Simulation summary

Task: estimate the r2SCAN result for cubic Hf3Au4In5 [P-43m].
Answer: net magnetization 0.00 μB/atom

Q: What does r2SCAN give for rhombohedral MgZr(BO3)2 [R-3]?
A: The heat of formation is -3.04 eV per atom.

Q: What does r2SCAN give for cubic V4Ni2C [Fd-3m] (remark: the magnetic order is undecided)?
A: The maximum local magnetic moment is 0.66 μ_B, the μ0M is 0.00 T, the absolute DOS spin polarization at EF is 0.00 % and the energy change from FM to the most stable non-FM ordering is -19 meV per magnetic atom.

Q: What does r²SCAN+rVV10 give for BNO4 [Cc]?
A: The net magnetization is 0.00 μB/atom.